[r²SCAN on r²SCAN+rVV10 geometries] O-covered Ir(111) (0.25 ML, fcc sites, 2×2), surface Ir atom (bonded to 9 Ir, and to C of the adsorbate; 1.1 Å below the adsorbate-free surface's top heavy atom) beside the adsorbed product of the step Ru(EtCp)2 → C14H17Ru* + H* (Ru(EtCp)2 dissociates at a C-H bond of an ethyl's CH3), coverage 0.98 per nm² (remark: the product may have lower forms): Bader effective charge of iridium in the ground state = 0.08 e, Bader charge of Ir with the core hole (hole charge included) = -0.10 e
[r2SCAN] Mo (molybdenum) [Im-3m], Ir_Mo at the unstable stacking fault along the 1/2[1-11] slip path on (110): QTAIM charge of Ir in the site adjacent to the fault plane = -1.34 e, d_min(Ir–X) at the site nearest the fault plane, X = any neighboring atom = 2.652 Å, iridium Bader net charge away from the fault (bulk-like site) = -1.39 e, nearest-neighbor distance of Ir far from the fault = 2.764 Å, relaxation volume Ω_rel in the bulk-like region distant from the fault = -1.4 Å3
[r²SCAN+rVV10] one Ir atom adsorbed on 6% biaxially tensile-strained free-standing pristine graphene, where it lands: Bader effective charge of Ir, positive for electron loss = 0.17 e, Hirshfeld atomic spin moment, Ir = 1.02 μ_B, M_tot = 1 μ_B, nearest-neighbor Ir–C distance = 2.04 Å